Calculated properties

## rhombohedral AgTaF₆ (silver hexafluorotantalate) (space group R3̄)
DFT (r2SCAN) results
elastic stiffness constant C15: -4.4 GPa

## monoclinic NiS₂ (nickel disulphide) (space group P2₁/c)
r2SCAN+rVV10 results
intraband plasma frequency: 0.28 eV
root-mean-square Fermi velocity: 1.35 ×10⁵ m/s
product of resistivity and mean free path: 940 ×10⁻¹⁶ Ω m²
smallest principal plasma frequency: 0.26 eV
plasma frequency along the direction where it is highest: 0.31 eV
resistivity × MFP along the best axis: 812 ×10⁻¹⁶ Ω m²